First-principles data

Cl6 Cs2 Li1 Y1 (P4/mmm, tetragonal), P4/mmm-type order, 33% pairs of dissimilar atoms
functional: r2SCAN+SOC
remark: doubtful: it includes the strain energy of another functional's geometry
relative energy vs. Fm-3m ordering: 77.11 meV per atom